First-principles data

an O vacancy near the interface of orthorhombic HfO2(100) on amorphous Al2O3, 4.2 Å into the amorphous Al2O3 from interface 1, at a site bonded to 3 Al by HISS (remark: one site in one model; a metastable level in HSE06; the same calculation in HSE06 missed its lab check) -> (+1/0) charge transition level above the VBM of orthorhombic HfO2 4.30 eV